First-principles data

| Compound | Symmetry | System | Theory | Remark | Calculated VBM–CBM gap [eV] | expt. |
|---|---|---|---|---|---|---|
| PbSnSSe | No. 10 | -1% uniaxial deformation along [100] | LDA (VWN) | - | 0.00 | - |
| Zn2SnTe2Se2 | No. 3 | - | HSE06 | - | 0.64 | - |
| Li2SrOsO6 | No. 225 | - | r2SCAN | - | 1.05 | - |
| GaVO4 (gallium vanadate) | No. 12 | - | HSE06 | - | 3.71 | - |
| HfZrSnS6 | No. 8 | - | HSE06+D3(BJ) | - | 1.26 | - |
| Au2Ag8InSb | No. 12 | - | HSE12 | - | 0.00 | - |
| SrCaAsBr | No. 160 | - | DSH | - | 2.50 | - |
| TaW3Mo3Al | R3 | - | optB86b-vdW | - | 0.00 | - |
| Ag2VPO6 | No. 12 | - | DD-r2SCANH | - | 3.86 | - |
| α-oxygen | - | - | rev-vdW-DF2 | - | 1.18 | - |
| ordered MgS0.25Se0.75 | No. 221 | at 9 GPa | DD-PBE0 | - | 3.10 | - |
| CsK4CuO2S | No. 123 | fixed RbK4CuO2S cell | HISS+SOC | - | 3.26 | - |
| Ga3BAs4 | No. 160 | fixed Ga3BP4 cell | optB88-vdW | doubtful: the gap is so narrow that the bands may be crossed or inverted | 0.12 | - |
| Pt4ZrS5Se5 | No. 156 | - | MS-PBEl | - | 0.15 | - |
| AuCuIn2O4 | P-6m2 | - | WC | doubtful: the gap is so narrow that the bands may be crossed or inverted | 0.03 | - |
| ordered Cs0.5Li0.5I | No. 71 | - | DD-RSH-CAM | - | 6.28 | - |
| Ag2Ga2S3Te | C2 | +0.75% biaxial strain in the (010) plane | OFR2 | - | 0.98 | - |
| stannite CZGS | - | - | HISS | - | 2.16 | band gap 2.25 eV (stannite, 300 K, direct) |
| InAl4P4Sb | R3m | on the lattice of InAl4P4As | BEEF-vdW | - | 0.37 | - |
| Rb2BeO2 | I4/mmm | - | SCAN+rVV10 | - | 3.15 | - |
| TiSnS3Se | Pm | at 2 GPa | PBEsol+DMFT | - | 0.00 | - |
| Sb2S3 (antimony sulfide) | No. 14 | -1.6% (010) biaxial strain | HLE17 | - | 1.90 | unstrained Sb2S3 (stibnite, Pnma): band gap 1.72 eV |
| La4CSeS2 | P2/m | on the lattice of Y4CSeS2 | HSE06 | - | 0.00 | - |
| stannite CZGSe | No. 121 | (001) biaxial strain, ε_∥ = +2%, ε_⊥ = 0 | PBEsol | - | 0.00 | unstrained Cu2ZnGeSe4 (phase not stated): band gap 1.63 eV (direct) |